Simulation summary

Ti$_5$Sn$_2$As$_2$ [Cmce]; r²SCAN; ΔH$_f$ -0.7 eV/atom